| compound | symmetry | theory | surface energy σ [J m-2] |
|---|---|---|---|
| orthorhombic Mn3V2O8 (130) surface | Cmce, No. 64 | r2SCAN+U+rVV10 | 0.94 |